First-principles data

At the r²SCAN level, Ge1 Ni1 Ti1 (space group Pnma, orthorhombic) (remark: metallic, and in good metals electrons carry most of the heat) shows a Pugh ratio (K/G) of 1.87, a longitudinal speed of sound of 6.38 km/s, a transverse sound velocity of 3.57 km/s, a Debye sound velocity v_D of 3.97 km/s, a Debye temperature θ_D of 494 K and a κ_min of 1.3 W/(m K). According to r²SCAN, La4 N2 S3 (space group C2/c, monoclinic) has a Pugh ratio (K/G) of 2.14, a longitudinal speed of sound of 4.66 km/s, a transverse sound velocity of 2.50 km/s, a Debye sound velocity v_D of 2.80 km/s, a Debye temperature θ_D of 289 K and a κ_min of 0.65 W/(m K).